DFT results

At the DFT (r2SCAN) level, ZnTiN$_2$ in I-42d shows a lattice constant a of 4.576 angstrom and a lattice constant c of 9.133 angstrom.
According to OFR2, a W-on-Pd substitution in TaPd$_2$ in Immm (1 of 18 replaced) has a N(E) within ~0.4 eV of E$_F$ of 0.666 states/eV per atom.
At the DFT (PBEsol) level, CoPdNi$_2$ in P3m1 shows an elastic stiffness coefficient c$_{12}$ of 166.1 GPa, an elastic stiffness coefficient c$_{13}$ of 140.4 GPa, an elastic stiffness coefficient c$_{33}$ of 374.7 GPa, an elastic stiffness coefficient c$_{44}$ of 63.56 GPa, a largest local magnetic moment (spin contribution) of 1.859 μB and a ν (Hill average) of 0.331.
At the DFT (r2SCAN) level, RuCoPbO$_6$ in P312 shows a calculated electronic band gap of 0.0 eV.
According to DFT (PBEsol), the (101) surface plane of Ti$_5$MoRu$_4$ in P4/mmm (d$_{slab}$ = 12.0 Å) has a workfunction of 3.8 eV.
According to AM05, a Sn-on-Nb substitution in lithium niobite (LiNbO$_2$) (1 of 8 replaced) (remark: doubtful: it includes the strain energy of another functional's geometry) has a substitutional energy of 6.6 eV.
At the DFT (PBEsol) level, the (10-11) surface plane of KSnF$_3$ in R-3 (d$_{slab}$ = 5.3 Å) shows a calculated lowest direct bandgap of 3.806 eV.
According to rVV10, the point defect Seᵢ⁰ in WVS₃Se in P3m1, no. 156 (36-atom cell) has a N(E) within ~0.4 eV of E$_F$ of 0.348 states/eV per atom, a spin polarisation of the electronic states near the Fermi level of -19.51 %, a M$_{tot}$ per cell of 4.806 μB and a largest local magnetic moment (spin contribution) of 0.684 μB.
At the hybrid DFT (HSE06) level, the (10-11) surface plane of Mo$_6$Cr$_7$ in R-3m (d$_{slab}$ = 12.3 Å) shows a workfunction of 4.3 eV.
According to DFT (PBEsol), the (010) surface of InGa2As2Sb in Cm (8.4 Å film) has an E$_{vac}$ − E$_{VBM}$ of 4.8 eV.
At the DFT (r2SCAN) level, Hf substituting for V in V3Co in Pm-3n (1 in 24) shows a lattice constant a of 4.646 angstrom, an average distance from the impurity site to the 14 nearest atoms of 2.757 angstrom and a per-atom volume change ΔV/V$_0$ of 1.987 %.
At the HISS level, the (100) surface plane of GaB$_4$As$_5$ in Imm2 (d$_{slab}$ = 6.9 Å) (remark: doubtful: it includes the strain energy of another functional's geometry) shows a surface formation energy of 1.2 J/m^2.
According to hybrid DFT (HSE06), Y$_2$Ni$_2$Cu$_3$ in C2/m has a N(E) within ~0.4 eV of E$_F$ of 0.415 states/eV per atom.
At the hybrid DFT (HSE06) level, the (11-20) surface plane of LuTlPo$_2$ in R-3m (d$_{slab}$ = 4.4 Å) shows an E$_{vac}$ − E$_{VBM}$ of 5.6 eV.
According to hybrid DFT (HSE06), the (11-20) surface plane of BeHgS$_2$ in R3m (d$_{slab}$ = 9.3 Å) has a mean nearest-neighbor separation of 2.168 angstrom, a film thickness (nucleus to nucleus) of 8.314 angstrom and a minimum nearest-neighbour distance of 2.032 angstrom.
According to optB88-vdW, ZrTi$_3$Ru$_2$ in P4/mmm has a N(E) within ~0.4 eV of E$_F$ of 0.779 states/eV per atom.
According to DFT (PBEsol), RbAgHgSe$_2$ in C2/m has a calculated electronic band gap of 0.0 eV.
According to DFT (r2SCAN), the (11-20) surface plane of LaNiCuGa in R3m (d$_{slab}$ = 6.3 Å) has a mean nearest-neighbor separation of 2.473 angstrom, a film thickness (nucleus to nucleus) of 4.503 angstrom and a minimum nearest-neighbour distance of 2.373 angstrom.
According to hybrid DFT (HSE06), Mg$_8$Au$_3$Bi$_2$ in Cmmm has a N(E) within ~0.4 eV of E$_F$ of 0.228 states/eV per atom.
According to r2SCAN+SOC, the (11-20) surface plane of SrHfP$_2$ in R3m (d$_{slab}$ = 11.5 Å) has an E$_{vac}$ − E$_{VBM}$ of 3.4 eV.
At the PET-OMAD-S (machine-learned potential) level, the (11-20) surface plane of Zr$_2$GaC in R-3m (d$_{slab}$ = 8.2 Å) shows a surface formation energy of 2.3 J/m^2.
According to HISS, a Rh-on-Nb substitution in NbIr in P4/mmm (6.25% Rh-doped) has a N(E) within ~0.4 eV of E$_F$ of 0.486 states/eV per atom.
According to DFT (PBEsol), a Pb-on-Ge substitution in alpha-PbO2-type GeO$_2$ in Pbcn (1 of 8 replaced) has a substitutional energy of 3.5 eV.
At the DFT (r2SCAN) level, a neutral Au vacancy defect in La$_2$Rh$_3$Au in R-3m (24-atom host supercell) shows a mean outward NN displacement Δr around the defect of -0.029 angstrom and a largest displacement of a host atom of 0.105 angstrom.